A Cl atom (bonded to Hf) of intact adsorbed HfCl4 on clean (101) face of TiO2 in the anatase structure (coverage 0.86 per nm²) was studied in r2SCAN+rVV10, where its r(Cl-Hf) equals 2.34 Å and its Δz above the uppermost heavy atom of the adsorbate-free surface equals 3.7 Å.